Formula & System & Theory & Remark & Result \\
\hline
gaseous BCl3(thf) & name: trichloro(tetrahydrofuran)boron & G0W0@ωB97X-D3(BJ)//ωB97X-D3(BJ) & - & binding energy of occupied level 13, counted from the highest, with levels of like energy grouped 16.8 eV; binding energy of occupied level 14, counted from the highest, with levels of like energy grouped 18.5 eV; binding energy of occupied level 15, counted from the highest, with levels of like energy grouped 19.4 eV \\
gaseous In(allyl)Me & name: (allyl)(methyl)indium & G0W0@ωB97X-D3(BJ)//ωB97X-D3(BJ) & not checked against measurements & binding energy of occupied level 13, counted from the highest, with levels of like energy grouped 21.4 eV; binding energy of occupied level 14, counted from the highest, with levels of like energy grouped 23.9 eV; binding energy of occupied level 15, counted from the highest, with levels of like energy grouped 24.1 eV; binding energy of occupied level 16, counted from the highest, with levels of like energy grouped 24.7 eV \\
gaseous TiCp(OMe)2 & name: (cyclopentadienyl)dimethoxotitanium & G0W0@ωB97X-D3(BJ)//ωB97X-D3(BJ) & not checked against measurements & binding energy of occupied level 13, counted from the highest, with levels of like energy grouped 15.0 eV; binding energy of occupied level 14, counted from the highest, with levels of like energy grouped 15.2 eV; binding energy of occupied level 15, counted from the highest, with levels of like energy grouped 17.7 eV; binding energy of occupied level 16, counted from the highest, with levels of like energy grouped 18.1 eV; binding energy of occupied level 17, counted from the highest, with levels of like energy grouped 21.5 eV; binding energy of occupied level 18, counted from the highest, with levels of like energy grouped 22.6 eV \\
gaseous V(NMe2)3 & name: tris(dimethylamido)vanadium & G0W0@ωB97X-D3(BJ)//ωB97X-D3(BJ) & not checked against measurements & binding energy of occupied level 13, counted from the highest, with levels of like energy grouped 12.9 eV; binding energy of occupied level 14, counted from the highest, with levels of like energy grouped 13.6 eV; binding energy of occupied level 15, counted from the highest, with levels of like energy grouped 14.7 eV; binding energy of occupied level 16, counted from the highest, with levels of like energy grouped 14.9 eV; binding energy of occupied level 17, counted from the highest, with levels of like energy grouped 15.2 eV; binding energy of occupied level 18, counted from the highest, with levels of like energy grouped 15.3 eV \\
gaseous Y(OAc)3 & name: tris(acetato)yttrium & G0W0@ωB97X-D3(BJ)//ωB97X-D3(BJ) & not checked against measurements & binding energy of occupied level 13, counted from the highest, with levels of like energy grouped 30.2 eV; binding energy of occupied level 14, counted from the highest, with levels of like energy grouped 31.7 eV; binding energy of occupied level 15, counted from the highest, with levels of like energy grouped 32.9 eV; binding energy of occupied level 16, counted from the highest, with levels of like energy grouped 33.3 eV; binding energy of occupied level 17, counted from the highest, with levels of like energy grouped 34.3 eV \\
gaseous La(NH2)(NEtMe)2 & name: amidobis(ethylmethylamido)lanthanum & G0W0@ωB97X-D3(BJ)//ωB97X-D3(BJ) & not checked against measurements & binding energy of occupied level 13, counted from the highest, with levels of like energy grouped 14.7 eV; binding energy of occupied level 14, counted from the highest, with levels of like energy grouped 14.8 eV; binding energy of occupied level 15, counted from the highest, with levels of like energy grouped 15.2 eV; binding energy of occupied level 16, counted from the highest, with levels of like energy grouped 15.6 eV; binding energy of occupied level 17, counted from the highest, with levels of like energy grouped 18.7 eV; binding energy of occupied level 18, counted from the highest, with levels of like energy grouped 21.0 eV \\
gaseous Pd(OH)(Me-amd) & name: (N,N'-dimethylacetamidinato)(hydroxo)palladium & G0W0@ωB97X-D3(BJ)//ωB97X-D3(BJ) & not checked against measurements & binding energy of occupied level 13, counted from the highest, with levels of like energy grouped 14.7 eV; binding energy of occupied level 14, counted from the highest, with levels of like energy grouped 14.8 eV; binding energy of occupied level 15, counted from the highest, with levels of like energy grouped 15.1 eV; binding energy of occupied level 16, counted from the highest, with levels of like energy grouped 16.0 eV; binding energy of occupied level 17, counted from the highest, with levels of like energy grouped 16.7 eV; binding energy of occupied level 18, counted from the highest, with levels of like energy grouped 17.7 eV \\
gaseous PtF(acac) & name: (acetylacetonato)fluoroplatinum & G0W0@ωB97X-D3(BJ)//ωB97X-D3(BJ) & not checked against measurements & binding energy of occupied level 13, counted from the highest, with levels of like energy grouped 14.5 eV; binding energy of occupied level 14, counted from the highest, with levels of like energy grouped 14.9 eV; binding energy of occupied level 15, counted from the highest, with levels of like energy grouped 15.0 eV; binding energy of occupied level 16, counted from the highest, with levels of like energy grouped 15.4 eV; binding energy of occupied level 17, counted from the highest, with levels of like energy grouped 15.6 eV; binding energy of occupied level 18, counted from the highest, with levels of like energy grouped 16.0 eV \\
gaseous Pd(OH)2 & name: dihydroxopalladium & G0W0@ωB97X-D3(BJ)//ωB97X-D3(BJ) & not checked against measurements & binding energy of occupied level 13, counted from the highest, with levels of like energy grouped 17.3 eV; binding energy of occupied level 14, counted from the highest, with levels of like energy grouped 29.6 eV; binding energy of occupied level 15, counted from the highest, with levels of like energy grouped 30.2 eV \\
gaseous Pt(OH)(Me-amd) & name: (N,N'-dimethylacetamidinato)(hydroxo)platinum & G0W0@ωB97X-D3(BJ)//ωB97X-D3(BJ) & not checked against measurements & binding energy of occupied level 13, counted from the highest, with levels of like energy grouped 15.0 eV; binding energy of occupied level 14, counted from the highest, with levels of like energy grouped 15.1 eV; binding energy of occupied level 15, counted from the highest, with levels of like energy grouped 15.3 eV; binding energy of occupied level 16, counted from the highest, with levels of like energy grouped 16.1 eV; binding energy of occupied level 17, counted from the highest, with levels of like energy grouped 16.9 eV; binding energy of occupied level 18, counted from the highest, with levels of like energy grouped 16.9 eV \\
gaseous YPhCl2 & name: dichloro(phenyl)yttrium & G0W0@ωB97X-D3(BJ)//ωB97X-D3(BJ) & not checked against measurements & binding energy of occupied level 13, counted from the highest, with levels of like energy grouped 16.0 eV; binding energy of occupied level 14, counted from the highest, with levels of like energy grouped 17.6 eV; binding energy of occupied level 15, counted from the highest, with levels of like energy grouped 19.6 eV; binding energy of occupied level 16, counted from the highest, with levels of like energy grouped 20.1 eV; binding energy of occupied level 17, counted from the highest, with levels of like energy grouped 23.6 eV; binding energy of occupied level 18, counted from the highest, with levels of like energy grouped 23.8 eV \\
gaseous MnOCl & name: chlorooxomanganese & G0W0@ωB97X-D3(BJ)//ωB97X-D3(BJ) & not checked against measurements; spin-contaminated & binding energy of occupied level 13, counted from the highest, with levels of like energy grouped 14.9 eV; binding energy of occupied level 14, counted from the highest, with levels of like energy grouped 24.3 eV; binding energy of occupied level 15, counted from the highest, with levels of like energy grouped 27.9 eV; binding energy of occupied level 16, counted from the highest, with levels of like energy grouped 29.7 eV \\